Relaxed structures from a DFT study of the ligand transfer F* + B(OCH3)3 → OCH3* + BF(OCH3)2, which hands OCH3 to a top Si atom (originally bonded to 3 O and 1 F) on α-cristobalite SiO2(101) with 4.9 F per nm²

They can include metastable forms and reference structures, such as a clean host or a free molecule. Learned potentials proposed many of the starting structures, and made any amorphous part.

A slab (BC3F8H17O59Si32), relaxed in r2SCAN+rVV10 with the first 40 atoms held:
120
Lattice="12.8567 0 0 -2.0524 12.6918 0 0 0 25" pbc="T T F"
H 7.08 2.814 6
H 3.353 5.987 6
H -0.375 9.16 6
H 8.755 12.333 6
H 1.73 0.184 6.474
H 10.859 3.357 6.474
H 7.132 6.53 6.474
H 3.405 9.703 6.474
O 5.86 1.102 7.332
O 2.133 4.275 7.332
O 11.262 7.448 7.332
O 7.535 10.621 7.332
Si 6.589 2.542 7.355
Si 2.862 5.715 7.355
Si -0.866 8.888 7.355
Si 8.264 12.061 7.355
Si 2.254 0.295 7.843
O 9.267 0.518 7.774
Si 11.383 3.467 7.843
O 5.539 3.691 7.774
Si 7.656 6.64 7.843
O 1.812 6.864 7.774
Si 3.929 9.813 7.843
O 10.941 10.037 7.774
O 0 2.816 7.898
O 9.129 5.989 7.898
O 5.402 9.162 7.898
O 1.675 12.335 7.898
Si 5.232 0.017 8.345
O 2.383 1.84 8.29
Si 1.505 3.19 8.345
O 11.512 5.013 8.29
Si 10.634 6.363 8.345
O 7.785 8.186 8.29
Si 6.907 9.536 8.345
O 4.058 11.358 8.29
O 7.806 2.577 8.414
O 4.078 5.75 8.414
O 0.351 8.923 8.414
O 9.481 12.096 8.414
Si 9.103 1.718 8.843
Si 1.65 8.065 8.845
Si 10.779 11.239 8.843
O 10.407 2.673 8.866
Si 5.377 4.892 8.853
O 6.682 5.846 8.864
O 2.952 9.02 8.865
O -0.774 12.193 8.865
O 5.283 0.64 9.831
O 1.526 3.82 9.833
O 10.659 6.989 9.836
O 6.933 10.172 9.831
O 8.893 1.118 10.324
O 1.448 7.474 10.331
O 10.574 10.646 10.327
O 5.185 4.323 10.352
Si 4.689 0.386 11.306
O 0.192 2.134 11.318
Si 0.955 3.559 11.318
O 9.324 5.292 11.303
Si 10.082 6.72 11.318
O 5.61 8.448 11.269
Si 6.351 9.885 11.309
O 1.865 11.658 11.305
O 3.662 1.576 11.653
O -0.074 4.734 11.72
O 9.048 7.89 11.723
O 5.309 11.047 11.723
Si 9.486 1.279 11.818
Si 2.034 7.65 11.828
Si -1.691 10.816 11.822
O 10.956 0.618 11.906
Si 5.756 4.475 11.862
O 3.497 6.982 11.939
O -0.226 10.149 11.916
O 7.226 3.819 11.967
O 9.631 2.836 12.217
O 2.185 9.208 12.223
O -1.542 12.373 12.225
Si 12.464 1.009 12.31
Si 8.754 4.178 12.32
O 5.888 6.029 12.29
Si 5.01 7.377 12.321
Si 1.286 10.538 12.307
O 5.881 0.404 12.393
O 2.163 3.586 12.386
O 11.278 6.747 12.402
O 7.551 9.915 12.39
O 8.491 0.512 12.824
Si 3.469 2.725 12.772
Si -0.252 5.926 12.794
O 1.025 6.901 12.834
Si 8.877 9.094 12.786
O 10.163 10.058 12.825
Si 5.143 12.251 12.789
O 4.758 3.685 12.853
F 5.082 8.06 13.732
F 12.509 1.57 13.778
F 8.885 4.745 13.778
F 1.345 11.103 13.772
F 3.22 2.02 14.146
F -0.424 5.324 14.231
F 8.698 8.509 14.23
F 4.946 11.664 14.228
H 2.686 5.081 14.551
H 7.098 6.566 14.647
H 6.224 2.313 15.321
C 2.978 5.636 15.447
H 2.517 6.623 15.413
O 4.386 5.823 15.489
C 7.107 6.252 15.69
B 5.207 4.766 15.767
O 6.556 4.945 15.822
O 4.672 3.533 15.979
H 8.138 6.21 16.035
H 4.908 1.53 16.23
C 5.534 2.417 16.164
H 2.618 5.092 16.321
H 6.545 6.98 16.277
H 6.122 2.523 17.078

A slab (BC3F8H17O59Si32), relaxed in r2SCAN+rVV10 with the first 40 atoms held:
120
Lattice="12.8567 0 0 -2.0524 12.6918 0 0 0 25" pbc="T T F"
H 7.08 2.814 6
H 3.353 5.987 6
H -0.375 9.16 6
H 8.755 12.333 6
H 1.73 0.184 6.474
H 10.859 3.357 6.474
H 7.132 6.53 6.474
H 3.405 9.703 6.474
O 5.86 1.102 7.332
O 2.133 4.275 7.332
O 11.262 7.448 7.332
O 7.535 10.621 7.332
Si 6.589 2.542 7.355
Si 2.862 5.715 7.355
Si -0.866 8.888 7.355
Si 8.264 12.061 7.355
Si 2.254 0.295 7.843
O 9.267 0.518 7.774
Si 11.383 3.467 7.843
O 5.539 3.691 7.774
Si 7.656 6.64 7.843
O 1.812 6.864 7.774
Si 3.929 9.813 7.843
O 10.941 10.037 7.774
O 0 2.816 7.898
O 9.129 5.989 7.898
O 5.402 9.162 7.898
O 1.675 12.335 7.898
Si 5.232 0.017 8.345
O 2.383 1.84 8.29
Si 1.505 3.19 8.345
O 11.512 5.013 8.29
Si 10.634 6.363 8.345
O 7.785 8.186 8.29
Si 6.907 9.536 8.345
O 4.058 11.358 8.29
O 7.806 2.577 8.414
O 4.078 5.75 8.414
O 0.351 8.923 8.414
O 9.481 12.096 8.414
Si 9.104 1.719 8.844
Si 5.378 4.892 8.845
Si 1.65 8.065 8.845
Si 10.779 11.238 8.845
O 10.408 2.674 8.866
O 6.681 5.848 8.865
O 2.953 9.02 8.865
O -0.774 12.193 8.866
O 5.258 0.647 9.833
O 1.533 3.816 9.835
O 10.67 7.003 9.828
O 6.929 10.154 9.838
O 8.901 1.123 10.329
O 5.183 4.302 10.332
O 1.453 7.47 10.331
O 10.575 10.643 10.33
Si 4.699 0.367 11.321
O 0.235 2.108 11.324
Si 0.979 3.542 11.325
O 9.365 5.281 11.278
Si 10.102 6.719 11.309
O 5.627 8.45 11.338
Si 6.373 9.883 11.329
O 1.915 11.618 11.312
O 3.639 1.51 11.733
O -0.067 4.701 11.734
O 9.055 7.873 11.722
O 5.337 11.051 11.736
Si 9.51 1.279 11.818
Si 5.787 4.446 11.826
Si 2.052 7.623 11.826
Si -1.674 10.793 11.821
O 10.978 0.614 11.891
O 7.264 3.798 11.898
O 3.518 6.957 11.915
O -0.203 10.134 11.89
O 9.665 2.835 12.224
O 2.199 9.175 12.244
O -1.531 12.346 12.24
Si 12.486 0.989 12.312
Si 8.778 4.173 12.288
O 5.92 5.997 12.254
Si 5.027 7.331 12.333
Si 1.305 10.509 12.307
O 5.913 0.411 12.383
O 2.193 3.582 12.386
O 11.304 6.747 12.384
O 7.59 9.924 12.388
O 8.519 0.518 12.832
Si 3.495 2.723 12.792
O 4.812 3.637 12.812
Si -0.242 5.907 12.792
O 1.049 6.863 12.829
Si 8.896 9.073 12.791
O 10.199 10.016 12.83
Si 5.169 12.259 12.795
F 8.859 4.763 13.745
F 12.52 1.553 13.778
F 5.071 7.908 13.794
F 1.34 11.082 13.771
F 3.285 2.137 14.23
F -0.446 5.321 14.231
F 8.695 8.477 14.225
F 4.964 11.674 14.233
H 6.885 3.12 14.743
H 6.421 4.819 15.027
H 2.096 5.183 14.993
H 2.951 6.747 14.992
C 6.627 3.86 15.505
O 4.12 5.149 15.464
C 2.849 5.79 15.501
O 5.512 3.388 16.242
B 4.307 4.024 16.222
H 7.476 3.973 16.18
H 2.519 5.958 16.527
H 3.606 1.496 17.02
O 3.277 3.546 16.973
C 3.446 2.334 17.701
H 2.533 2.17 18.27
H 4.295 2.4 18.383

A slab (BC3F8H17O59Si32), relaxed in r2SCAN+rVV10 with the first 40 atoms held:
120
Lattice="12.8567 0 0 -2.0524 12.6918 0 0 0 25" pbc="T T F"
H 7.08 2.814 6
H 3.353 5.987 6
H -0.375 9.16 6
H 8.755 12.333 6
H 1.73 0.184 6.474
H 10.859 3.357 6.474
H 7.132 6.53 6.474
H 3.405 9.703 6.474
O 5.86 1.102 7.332
O 2.133 4.275 7.332
O 11.262 7.448 7.332
O 7.535 10.621 7.332
Si 6.589 2.542 7.355
Si 2.862 5.715 7.355
Si -0.866 8.888 7.355
Si 8.264 12.061 7.355
Si 2.254 0.295 7.843
O 9.267 0.518 7.774
Si 11.383 3.467 7.843
O 5.539 3.691 7.774
Si 7.656 6.64 7.843
O 1.812 6.864 7.774
Si 3.929 9.813 7.843
O 10.941 10.037 7.774
O 0 2.816 7.898
O 9.129 5.989 7.898
O 5.402 9.162 7.898
O 1.675 12.335 7.898
Si 5.232 0.017 8.345
O 2.383 1.84 8.29
Si 1.505 3.19 8.345
O 11.512 5.013 8.29
Si 10.634 6.363 8.345
O 7.785 8.186 8.29
Si 6.907 9.536 8.345
O 4.058 11.358 8.29
O 7.806 2.577 8.414
O 4.078 5.75 8.414
O 0.351 8.923 8.414
O 9.481 12.096 8.414
Si 9.104 1.719 8.844
Si 5.377 4.893 8.845
Si 1.65 8.065 8.845
Si 10.779 11.238 8.845
O 10.408 2.673 8.866
O 6.681 5.848 8.865
O 2.953 9.02 8.865
O -0.774 12.192 8.866
O 5.258 0.646 9.834
O 1.533 3.815 9.835
O 10.67 7.003 9.829
O 6.929 10.152 9.839
O 8.901 1.123 10.329
O 5.181 4.301 10.331
O 1.451 7.47 10.331
O 10.575 10.643 10.33
Si 4.699 0.359 11.32
O 0.239 2.099 11.318
Si 0.98 3.535 11.325
O 9.371 5.273 11.275
Si 10.104 6.713 11.31
O 5.633 8.44 11.336
Si 6.374 9.876 11.329
O 1.919 11.607 11.303
O 3.635 1.496 11.735
O -0.068 4.69 11.736
O 9.054 7.862 11.728
O 5.335 11.04 11.737
Si 9.509 1.275 11.819
Si 5.786 4.438 11.825
Si 2.051 7.617 11.825
Si -1.674 10.789 11.821
O 10.978 0.611 11.89
O 7.265 3.794 11.892
O 3.518 6.953 11.91
O -0.203 10.131 11.888
O 9.662 2.829 12.232
O 2.196 9.169 12.25
O -1.533 12.341 12.245
Si 12.486 0.986 12.31
Si 8.777 4.169 12.287
O 5.916 5.988 12.261
Si 5.027 7.325 12.332
Si 1.306 10.505 12.304
O 5.911 0.4 12.384
O 2.195 3.574 12.386
O 11.308 6.741 12.383
O 7.591 9.918 12.388
O 8.518 0.508 12.829
Si 3.494 2.712 12.792
O 4.814 3.621 12.807
Si -0.24 5.898 12.793
O 1.053 6.851 12.828
Si 8.896 9.067 12.793
O 10.2 10.008 12.828
Si 5.168 12.249 12.795
F 8.852 4.766 13.741
F 12.52 1.557 13.774
F 5.066 7.905 13.792
F 1.342 11.087 13.764
F 3.282 2.127 14.231
F -0.448 5.315 14.233
F 8.695 8.476 14.23
F 4.968 11.664 14.234
H 6.881 3.082 14.715
H 6.406 4.777 15.011
H 2.919 6.679 14.968
H 2.041 5.142 15.191
C 6.618 3.815 15.482
O 4.105 5.101 15.465
C 2.852 5.771 15.565
O 5.505 3.332 16.213
H 7.465 3.929 16.159
B 4.304 3.976 16.221
H 2.63 6.038 16.6
H 3.622 1.452 17.03
O 3.287 3.501 16.992
C 3.467 2.288 17.715
H 2.562 2.119 18.295
H 4.324 2.355 18.387

A slab (CF7H11O57Si32), relaxed in r2SCAN+rVV10 with the first 40 atoms held:
108
Lattice="12.8567 0 0 -2.0524 12.6918 0 0 0 25" pbc="T T F"
H 7.08 2.814 6
H 3.353 5.987 6
H -0.375 9.16 6
H 8.755 12.333 6
H 1.73 0.184 6.474
H 10.859 3.357 6.474
H 7.132 6.53 6.474
H 3.405 9.703 6.474
O 5.86 1.102 7.332
O 2.133 4.275 7.332
O 11.262 7.448 7.332
O 7.535 10.621 7.332
Si 6.589 2.542 7.355
Si 2.862 5.715 7.355
Si -0.866 8.888 7.355
Si 8.264 12.061 7.355
Si 2.254 0.295 7.843
O 9.267 0.518 7.774
Si 11.383 3.467 7.843
O 5.539 3.691 7.774
Si 7.656 6.64 7.843
O 1.812 6.864 7.774
Si 3.929 9.813 7.843
O 10.941 10.037 7.774
O 0 2.816 7.898
O 9.129 5.989 7.898
O 5.402 9.162 7.898
O 1.675 12.335 7.898
Si 5.232 0.017 8.345
O 2.383 1.84 8.29
Si 1.505 3.19 8.345
O 11.512 5.013 8.29
Si 10.634 6.363 8.345
O 7.785 8.186 8.29
Si 6.907 9.536 8.345
O 4.058 11.358 8.29
O 7.806 2.577 8.414
O 4.078 5.75 8.414
O 0.351 8.923 8.414
O 9.481 12.096 8.414
Si 9.103 1.719 8.845
Si 5.376 4.891 8.846
Si 1.65 8.065 8.844
Si 10.779 11.238 8.845
O 10.407 2.674 8.865
O 6.68 5.847 8.865
O 2.953 9.02 8.866
O -0.774 12.192 8.866
O 5.269 0.649 9.83
O 1.534 3.817 9.833
O 10.665 6.993 9.833
O 6.934 10.166 9.834
O 8.902 1.123 10.33
O 5.173 4.296 10.329
O 1.448 7.474 10.331
O 10.577 10.646 10.332
Si 4.7 0.391 11.317
O 0.234 2.117 11.328
Si 0.989 3.548 11.328
O 9.367 5.285 11.321
Si 10.112 6.719 11.323
O 5.643 8.453 11.322
Si 6.382 9.89 11.324
O 1.908 11.643 11.314
O 3.667 1.553 11.72
O -0.055 4.713 11.728
O 9.068 7.879 11.733
O 5.335 11.045 11.739
Si 9.514 1.279 11.819
Si 5.779 4.441 11.821
Si 2.058 7.631 11.82
Si -1.67 10.803 11.822
O 10.982 0.616 11.89
O 7.255 3.787 11.884
O 3.527 6.969 11.892
O -0.199 10.142 11.893
O 9.657 2.832 12.236
O 5.926 5.998 12.234
O 2.205 9.189 12.228
O -1.526 12.355 12.24
Si 12.489 0.998 12.314
Si 8.76 4.165 12.305
Si 5.038 7.334 12.309
Si 1.31 10.521 12.299
O 5.916 0.415 12.383
O 2.197 3.588 12.389
O 11.324 6.758 12.386
O 7.598 9.933 12.384
O 8.525 0.508 12.831
Si 3.488 2.726 12.837
O 4.808 3.666 12.838
Si -0.223 5.913 12.793
O 1.071 6.868 12.836
Si 8.903 9.084 12.795
O 10.203 10.029 12.835
Si 5.17 12.259 12.789
F 12.511 1.553 13.784
F 8.792 4.726 13.774
F 5.079 7.899 13.776
F 1.355 11.085 13.77
F -0.43 5.326 14.231
F 8.696 8.498 14.233
F 4.954 11.686 14.234
O 3.215 2.155 14.305
H 4.282 0.513 14.992
H 5.16 2.065 15.063
C 4.186 1.583 15.184
H 3.837 1.736 16.203
